Simulation summary

Sr6AlInO2 (space group Fm-3m), -1.5% biaxial strain in the (001) plane / PET-MAD-S 1.6 (machine-learned potential) / energy relative to the unstrained cell 3.142 meV/atom / mean in-plane stress, positive in tension -1.225 GPa
Hf4MoWPb2 (space group P4/mmm), +3% biaxial strain in the (100) plane / MACE-MPA-0 (machine-learned potential) / energy relative to the unstrained cell 14.40 meV/atom / mean in-plane stress, positive in tension 3.464 GPa